Simulation summary

When the reaction O-GaEt2* + N2O → O-GaEt(OEt)* + N2 (oxidant's insertion; following O-H* + GaEt3 → O-GaEt2* + C2H6; the grafted Ga is bonded to one O and one OH of the surface) on OH-terminated α-cristobalite SiO<sub>2</sub>(101) with 4.9 OH nm⁻² as single silanols (1.63 nm² surface cell) is calculated with transition-state theory on HSE06-D3(BJ)//r2SCAN+rVV10 (remark: not checked against measurements), the log10 of the rate constant of crossing the barrier in s⁻¹ (from the adsorbed state, 300 °C) is -5.6 and the log10 of the rate constant of crossing the barrier in s⁻¹ (from the adsorbed state, 400 °C) is -2.9. When an O atom (bonded to 1 In and 2 Ga; to 2 In and 2 Ga without the defect; 3.73 Å from the defect) at an O vacancy holding one H (charge -1; as H on metal; the missing O was bonded to 1 In and 2 Ga; nearest metals In at 1.9 Å, Ga at 2.0 Å, Ga at 2.8 Å, Ga at 3.5 Å and Ga at 3.6 Å) in amorphous indium-gallium oxide (1:5 In:Ga) is calculated with HSE06 on r2SCAN geometries (remark: such values missed their lab check; a learned potential made the glass; it may ionize in a larger cell; metals trap two of the electrons, and in HSE06 such forms are almost never as stable as charge +1; the sign means little, as η is near 1), the quadrupole coupling C_Q of ¹⁷O is 3.99 MHz. We ran r2SCAN ΔSCF on the Ba<sub>Hf</sub>-N<sub>O</sub> associate in baddeleyite-type hafnium dioxide (charge +3, on the O site with 3 Hf at 2.04 to 2.14 Å, atom: Ba with 9 O at 2.31 to 3.19 Å and 1 N at 2.82 Å, part of the defect) (remark: such values missed their lab check, which had only other elements) and found that its core-level Ba 3d binding-energy shift (relative to Ba on Hf's site at charge -2) is 3.15 eV, its initial-state part of the Ba 3d shift (relative to Ba on Hf's site at charge -2) is 3.24 eV and its final-state (screening) part of the Ba 3d shift (relative to Ba on Hf's site at charge -2) is -0.09 eV. We ran r2SCAN ΔSCF on r2SCAN+rVV10 geometries on a surface Zn atom (bonded to 4 O; 1.3 Å below the adsorbate-free surface's top heavy atom; one of 4 alike) beside reacted GaEt3 (split into C4H10Ga (on O) and C2H5 (on Zn)) on hydroxylated (0001) surface of wurtzite ZnO with 5.6 bridging OH groups per nm² (at a coverage of 0.92/nm²) (remark: its lab check passed, but had no case like this; the slab has an unscreened polarization field; other products may be lower) and found that its final-state (screening) part of the Zn 2p3/2 shift (relative to the substrate's own line) is 0.18 eV. We ran LAK on r2SCAN geometries on an In atom (bonded to 5 O; to 6 O without the defect; 2.66 Å from the defect) at interstitial H (charge +1; as a hydroxyl; nearest metals In at 2.7 Å, In at 2.7 Å, In at 2.9 Å, Zn at 3.1 Å and In at 3.1 Å) in amorphous phase of In-Ga-Zn-O with 10:1:1 cation stoichiometry (remark: such values missed their lab check, which had only other elements; a learned potential made the glass) and found that its quadrupole coupling C_Q of ¹¹⁵In is 235 MHz. When gaseous SbCl3(OH2) (name: aquatrichloroantimony) is calculated with G0W0@ωB97X-D3(BJ)//ωB97X-D3(BJ) (remark: not checked against measurements), the binding energy of occupied level 14 (counted from the highest, with levels of like energy grouped) is 25.8 eV and the binding energy of occupied level 15 (counted from the highest, with levels of like energy grouped) is 33.3 eV. When the Ti-H pair (Ti on Rh's site and interstitial H) in Rh in Fm-3m (108-site supercell, 2.07 Å apart, sharing 4 host neighbours, H beside 5 Rh) is calculated with PBEsol on rescaled r2SCAN geometries (remark: not checked against measurements), the binding energy (positive if they attract) is 0.029 eV. We ran rev-vdW-DF2 on an ordered monolayer of the phosphonic acid C6H2F5O3P (R-PO(OH)2 → RPO3H* + ½ H2, R = pentafluorophenyl) on clean ruthenium (0001) surface (1-molecule cell, 2.65 molecules/nm²) and found that its mean number of bonds to the surface is 3 per molecule and its mean bond length from the molecule's O to the surface's Ru is 2.23 Å. When a regular interfacial Si-N bond at polar 4H-SiC faces covered by nitrided SiO<sub>2</sub> (1.6 Å into the amorphous SiO2 from interface 1, the Si face, (0001), of 4H-SiC against nitrided SiO2, total charge 0, reaction: Si-N + H2O → Si-OH + H-N) is calculated with HISS + transition-state theory with a kT/h prefactor (remark: one path at one site in one model; may include a change elsewhere in the stack; not checked against measurements), the log10 of the zero-point-corrected forward rate per second (at 125 °C) is -2.9, the log10 of the zero-point-corrected forward rate per second (at 400 °C) is 3.8, the log10 of the zero-point-corrected reverse rate per second (at 125 °C) is 0.6 and the log10 of the zero-point-corrected reverse rate per second (at 400 °C) is 5.8. When interstitial P in RhAl in Pm-3m (under 1 bar each of PH3 and H2, if no compound forms) is calculated with r²SCAN (remark: not checked against measurements; the small cell strains the interstitial, raising its energy), the log10 of the solubility in P atoms per host atom (100 °C) is -77.4, the log10 of the solubility in P atoms per host atom (400 °C) is -42.4 and the log10 of the solubility in P atoms per host atom (800 °C) is -26.0. When the reaction Ir(hfac)(CO)2* + H* → Ir(CO)2* + Hhfac* on Ir(100) (Hhfac: hexafluoroacetylacetone (enol), hfac: hexafluoroacetylacetonate) is calculated with r2SCAN+rVV10//rev-vdW-DF2 (remark: this method puts whole depositions too far uphill), the reaction energy (each species adsorbed separately) is -0.59 eV. When Be<sub>Cd</sub> in wurtzite cadmium(II) sulfide in P6<sub>3</sub>mc is calculated with DD-RSH-CAM, the transition level above valence band (+2/0) is 0.31 eV and the transition level below conduction band (+2/0) is 2.50 eV. We ran r2SCAN+rVV10//rev-vdW-DF2 on atomic H adsorbed on Al/Ni-terminated NiAl(110) precovered with 8.5 H per nm² (1.64 nm² cell) (remark: the same calculation in rev-vdW-DF2 missed its lab check on clean surfaces; the clean surface's cell may differ in width) and found that its change in adsorption energy from the clean surface (positive if weaker) is 0.38 eV. When Si–N bond cleavage by aqueous H<sub>2</sub>PO<sub>4</sub>⁻ in the silicon nitride cluster model Si(NH<sub>2</sub>)<sub>2</sub>F-N(SiH<sub>3</sub>)<sub>2</sub> (3 additional explicit H₂O, etchant at 1 mol L⁻¹, associative reaction path) is calculated with ωB97M-V/SMD//B3LYP-D4 (remark: this method missed its lab check), the Gibbs energy of the reactant complex relative to the separated reactants (25 °C) is 22.3 kJ/mol, the Gibbs energy of the first transition state relative to the separated reactants (Si-O forms and H transfer, 25 °C) is 32.3 kJ/mol, the Gibbs energy of the first intermediate relative to the separated reactants (adduct, 25 °C) is -13.5 kJ/mol, the Gibbs energy of the second transition state relative to the separated reactants (H transfer, 25 °C) is 2.1 kJ/mol, the Gibbs energy of the second intermediate relative to the separated reactants (adduct, 25 °C) is -16.7 kJ/mol and the Gibbs energy of the third transition state relative to the separated reactants (Si-O forms and H transfer, 25 °C) is 0.4 kJ/mol. When a Hf atom (in Cl3Hf; bonded to 3 Cl, and to 3 O of the surface) of reacted HfCl4 (split into Cl3Hf (on O and Y) and Cl (on Y)) on Y<sub>2</sub>O<sub>3</sub>(111) (bixbyite, clean surface) (at a coverage of 0.52/nm²) is calculated with HSE06 ΔSCF on r2SCAN+rVV10 geometries (remark: not checked against measurements; other products may be lower; less sure for a transition metal in a compound), the core-level Hf 4f7/2 binding-energy shift (relative to Hf bonded to 4 Cl in gaseous HfCl4) is -3.33 eV. We ran B2GP-PLYP-D3(BJ)//ωB97X-D3(BJ) on gaseous MnO2F (name: fluorodioxomanganese) (remark: not checked against measurements; the double hybrid and the other functionals disagree; a ground state's spin is unsure; spin-contaminated; this method's vertical and adiabatic electronic energies are in an impossible order, so at least one is poor) and found that its adiabatic electron affinity is 2.27 eV. When an O atom (bonded to 1 In, 1 Ga and 2 Zn; 2.89 Å from the defect) at an O vacancy with one H 3.2 Å away (charge -1; as H on metal; the missing O was bonded to 2 In, 1 Ga and 1 Zn; the metals nearest to the vacant site are Ga at 1.5 Å, In at 1.9 Å, In at 2.1 Å, Ga at 3.7 Å and In at 3.8 Å) in amorphous In-Ga-Zn oxide (In:Ga:Zn = 4:1:1) is calculated with HSE06 on r2SCAN geometries (remark: such values missed their lab check; a learned potential made the glass; it may ionize in a larger cell; metals trap two of the electrons, and in HSE06 such forms are almost never as stable as charge +1; includes a lasting rearrangement of the glass), the quadrupole coupling C_Q of ¹⁷O is -2.72 MHz. We ran r²SCAN on an In atom (with a share of the trapped electrons; neighbours O at 2.13, 2.13 and 2.33 Å; H at 2.24 Å; nearest metal In at 2.73 Å; 1.71 Å from the defect) at an O vacancy holding one H (charge -1; as H on metal; the missing O was bonded to 3 In; nearest metals In at 1.7 Å, In at 2.3 Å, In at 2.5 Å, In at 3.0 Å and In at 3.0 Å) in amorphous indium-zinc oxide (2:1 In:Zn) (remark: not checked against measurements; a learned potential made the glass; the structure isn't a minimum in HSE06; it may ionize in a larger cell; metals trap two of the electrons, and in HSE06 such forms are almost never as stable as charge +1; without the cell's charged background, about 0.2 eV higher per unit of positive charge; with the core hole its sign may differ) and found that its initial-state In 1s binding-energy shift (relative to its element's mean in the defect-free film) is 0.46 eV and its initial-state In 1s binding-energy shift (relative to the same atom without the defect) is 0.35 eV. When the gas-phase dissociative ionization e⁻ + Pt(CO)3(NMe3) → Pt(CO)3 + NMe3⁺ + 2 e⁻ is calculated with r2SCAN-D4//ωB97X-D3(BJ) (remark: not checked against measurements), the thermochemical threshold energy at 0 K is 7.98 eV. We ran r2SCAN molecular dynamics on one impact of a neutral 25 eV Ar atom on β-phase Si<sub>3</sub>N<sub>4</sub>(0001) with NH<sub>2</sub> at 6.0 and NH at 6.0 per nm², following replacement of 4.0 NH<sub>2</sub> per nm² with Cl (θ = 0°, aim point 0.1 Å from the topmost Si atom, impact parameters 0.53 Å to H at 0.8 Å above the top and 0.93 Å to N at the top, T = 0 K, depth positive below the host's topmost atom and negative above) (remark: one trajectory, not a mean) and found that its depth of the projectile (at 35 fs) is -0.57 Å, its depth of the projectile (at 46.2 fs) is -0.02 Å, its depth of the projectile (at 92.8 fs) is -0.65 Å, its depth of the projectile (at 107.6 fs) is -1.23 Å, its depth of the projectile (at 120.8 fs) is -1.80 Å and its depth of the projectile (at 146.6 fs) is -2.95 Å. We ran r2SCAN+rVV10 on rev-vdW-DF2 geometries on an ordered monolayer of the sulfonic acid C10H5F17O3S (R-SO3H → RSO3* + H*, R = 1H,1H,2H,2H-perfluorodecyl, H* on a surface anion) on bare (-111)-oriented monoclinic ZrO<sub>2</sub> surface (1-molecule cell, 2.25 molecules/nm²) (remark: this kind of calculation missed its lab check; such changes were mostly too negative) and found that its change in work function on coating (the step in the vacuum level, with no band bending) is -0.05 eV. We ran HSE on Be<sub>Zn</sub> in cubic zinc telluride and found that its only stable charge is 0.00 e. We ran harmonic transition-state theory on RPBE//rev-vdW-DF2 on Si(CH<sub>3</sub>)<sub>3</sub>(OC(CH<sub>3</sub>)(CHC(CH<sub>3</sub>)(O)))* → acac* + Si(CH<sub>3</sub>)<sub>3</sub>* on Co(0001) (acac: acetylacetonate) and found that its log10 of the backward rate constant in s⁻¹ (300 °C, per site at unit coverages) is 0.2 and its log10 of the reaction probability per collision from the gas (300 °C) is -27.0. When SiI3N(C(CH3)(NCH(CH3)2))(CH(CH3)2) adsorbed on Ni/Si-terminated NiSi(010) (axes b < a < c) is calculated with r2SCAN+rVV10//rev-vdW-DF2 (remark: the same calculation in rev-vdW-DF2 missed its lab check; the surface itself rearranges; a lower, chelated state may have been missed), the adsorption energy (negative if bound) is -1.00 eV and the formation energy (against CH4(g), NH3(g), SiH4(g), HI(g) and H2(g)) is 3.91 eV. When an O atom (bonded to 1 In and 2 Ga; 3.13 Å from the defect) at interstitial H (charge -1; as a hydroxyl; nearest metals Ga at 2.5 Å, Ga at 2.6 Å, In at 2.6 Å, Ga at 2.8 Å and In at 2.8 Å) in amorphous indium-gallium oxide (1:2 In:Ga) is calculated with r²SCAN (remark: not checked against measurements; a learned potential made the glass; metals trap two of the electrons, and in HSE06 such forms are almost never as stable as charge +1; includes a lasting rearrangement of the glass; without the cell's charged background, about 0.2 eV higher per unit of positive charge; with the core hole its sign may differ), the initial-state O 1s binding-energy shift (relative to its element's mean in the defect-free film) is 0.45 eV and the initial-state O 1s binding-energy shift (relative to the same atom without the defect) is 0.01 eV. We ran r2SCAN ΔSCF on an In atom (with a share of the trapped electrons; neighbours O at 2.06, 2.15 and 2.16 Å; nearest metal In at 2.87 Å; 1.28 Å from the defect) at an O vacancy with one H 4.0 Å away (charge -1; as H on metal; the missing O was bonded to 2 In and 2 Zn; the metals nearest to the vacant site are In at 1.3 Å, In at 1.7 Å, In at 2.8 Å, Zn at 3.8 Å and Ga at 3.8 Å) in amorphous phase of In-Ga-Zn-O with 3:1:2 cation stoichiometry (remark: not checked against measurements; a learned potential made the glass; metals trap two of the electrons, and in HSE06 such forms are almost never as stable as charge +1; without the cell's charged background, about 0.2 eV higher per unit of positive charge) and found that its core-level In 3d binding-energy shift (relative to its element's mean in the defect-free film) is -0.51 eV. We ran LC-ωPBE-D3(BJ)/SMD//B3LYP-D4 on the cleavage of the Si–O bond by aqueous F⁻ in the Si(OH)<sub>2</sub>F-OSiH<sub>3</sub> cluster model of SiO<sub>2</sub> (6 additional explicit H₂O, etchant at 1 mol L⁻¹, associative reaction path) (remark: this method missed its lab check) and found that its Gibbs energy of the reactant complex relative to the separated reactants (25 °C) is 2.1 kJ/mol, its Gibbs energy of the first transition state relative to the separated reactants (Si-F forms, 25 °C) is 30.0 kJ/mol, its Gibbs energy of the intermediate relative to the separated reactants (adduct, 25 °C) is -0.2 kJ/mol, its Gibbs energy of the second transition state relative to the separated reactants (Si-O breaks, 25 °C) is 65.2 kJ/mol and its Gibbs energy of the product complex relative to the separated reactants (25 °C) is 23.5 kJ/mol. We ran HSE on the C<sub>B</sub>-Si<sub>B</sub> associate in zinc-blende boron nitride (charge +1, spin 1/2, about Cs symmetry, nucleus: Si with 4 N at 1.63 to 1.69 Å, part of the defect, 2.84 Å from the atom with the most spin) (remark: this charge is never the stable one) and found that its net spin on the atom (in its Voronoi cell) is 0.005 electrons, its net s spin on the atom (in its PAW sphere) is -0.001 electrons and its net d spin on the atom (in its PAW sphere) is 0.004 electrons. When diffusion of the interstitial B along the (211) twin boundary in C11b MoSi2 is calculated with RPBE (remark: not checked against measurements; some host atoms leave their sites in the lowest form), the migration barrier (along [1-20]) is 1.01 eV, the migration barrier (along [21-5]) is 1.01 eV, the migration barrier in the easiest direction minus the bulk's is -0.79 eV and the migration barrier in the easiest direction minus the bulk's, plus the segregation energy is -1.94 eV. We ran PBE0-D3(BJ)/SMD//B3LYP-D4 on the aqueous cleavage of the Si-O bond of SiF3-OB(OH)2 (a cluster model of borosilicate glass) by H3PO4 (3 further explicit waters, etchant at 1 mol/L, associative path) (remark: this method missed its lab check) and found that its Gibbs energy of the product complex relative to the separated reactants (25 °C) is 5.8 kJ/mol. We ran rev-vdW-DF2 on the decomposition of Al(CH<sub>3</sub>)<sub>2</sub>Cl* to Al(CH<sub>3</sub>)<sub>2</sub>* + Cl* over Al/Co-terminated CoAl(110) in the presence of coadsorbed CH<sub>2</sub>CHCH<sub>2</sub> (3.3 nm⁻²) (0.91 nm² surface supercell) (remark: this method missed its lab check on clean surfaces' barriers; the barrier may be too high, as the path starts above the reactants' lowest state; the layer rearranges into a higher form than its reference, and a lower one may exist; no saddle, and the path may rise further) and found that its energy of the proposed path's top above the adsorbed reactant is 0.49 eV and its energy of the proposed path's top relative to the gas-phase reactant is -0.98 eV. We ran HSE06 on r2SCAN geometries on an In atom (bonded to 6 O; 3.89 Å from the defect) at an O vacancy with one H 2.6 Å away (charge -1; as H on metal; the missing O was bonded to 2 In and 2 Zn; the metals nearest to the vacant site are Zn at 1.6 Å, In at 1.9 Å, In at 2.1 Å, Zn at 2.5 Å and Zn at 3.5 Å) in amorphous In-Ga-Zn oxide (In:Ga:Zn = 2:1:1) (remark: such values missed their lab check, which had only other elements; a learned potential made the glass; metals trap two of the electrons, and in HSE06 such forms are almost never as stable as charge +1) and found that its quadrupole coupling C_Q of ¹¹⁵In is 255 MHz.